With rev-vdW-DF2, we obtain for RuF on O-precovered Ru(0001) (3.9 O/nm²) (1.02 nm² of surface per periodic cell) a net Bader charge on the adsorbate of -0.14 e, a work function change on adsorption of 0.65 eV and a highest harmonic wavenumber of the adsorbate of 620 cm-1.
Calculations on a neutral Al vacancy in TiAl3 [I4/mmm] with optB86b-vdW on r2SCAN geometries (remark: not checked against measurements) yield a formation energy (against bulk Al) of 2.44 eV.
Calculations on the gas-phase dissociative electron attachment e⁻ + Hf(CF3)(OMe)3 → Hf(OMe)3 + CF3⁻ with PBE0-D3(BJ)//ωB97X-D3(BJ) (remark: not checked against measurements) yield a thermochemical threshold energy at 0 K of 1.84 eV.
Calculations on C on P's site in zinc-blende GaP [F-43m] (charge -1, no free-carrier scattering, 1e20 defects/cm³) with r2SCAN + T-matrix and Boltzmann transport (remark: this method missed its lab check on dopants that give free carriers; the defect's scattering is probably a little low) yield a mean phonon-defect scattering rate (0.5 THz) of 0.0014 ns⁻¹, a mean phonon-defect scattering rate (1 THz) of 0.031 ns⁻¹, a mean phonon-defect scattering rate (1.5 THz) of 0.23 ns⁻¹, a mean phonon-defect scattering rate (2 THz) of 1.3 ns⁻¹ and a mean phonon-defect scattering rate (3 THz) of 21 ns⁻¹.